First-principles data

rhombohedral ScInS2 (R-3m, #166) by r2SCAN+rVV10 -> cell volume per atom 22.3 A^3/atom